First-principles data

Formula	Symmetry	System	Theory	Remark	In 3d XPS chemical shift vs. the equivalent site in the defect-free crystal [eV]	In 3d binding energy minus its site-averaged value in the defect-free lattice [eV]
GaInO₄Zn	P2/m	vacancy–Li complex (VO–LiZn), Ga and Zn ordered in rows, charge -1, on the O site with 1 Zn at 1.98 Å and 3 In at 2.15 to 2.17 Å, atom: In with 5 O at 2.22 to 2.27 Å, 2.0 Å from the defect	HSE06 ΔSCF on r2SCAN geometries	such values missed their lab check, which had only other elements	-0.61	-0.59